r²SCAN+rVV10 gives a surface Ta atom (bonded to 5 N, and to Ge of the adsorbate; 0.6 Å below the adsorbate-free surface's top heavy atom) beside reacted GeCl4 (split into Cl2Ge (on Ta) and 2 × Cl (on Ta)) on distorted cubic TaN(100) without adsorbates (at a coverage of 0.65/nm²) (remark: the thin slab distorts; the surface is metastable, as it has a lower form; other products may be lower) a min. Ta-N bond distance of 2.18 Å, a d_max(Ta–N) of 2.30 Å and a r(Ta_surf–Ge_ads) of 2.74 Å.